First-principles data

Crystal  System  Functional  Remark  Log10 of the uptake rate on oxidised Co over that on SiO2 (250 °C)  Log10 of the uptake rate on oxidised Co over that on SiO2 (400 °C)  Log10 of the uptake rate on oxidised Co over that on SiO2 (550 °C)
wurtzite CoO(0001) with 5.7 bridging OH per nm² (a model of cobalt's native oxide) versus amorphous SiO2 with 4.1 OH per nm²  initial uptake of MoCl5 with no inhibitor, precursor at 10 Pa  transition-state theory on HSE06-D3(BJ)//r²SCAN+rVV10 (no better than guessing on published processes)  r2SCAN+rVV10 missed its lab check on sticking probabilities; first steps on ideal surfaces, not a film's selectivity; one patch of a glass that a learned potential made; the slab has a lower form; this approach missed its lab check on selectivity; uptake on SiO2 may be too low; uptake on oxidised Co may be too high  0.3  1.1  1.6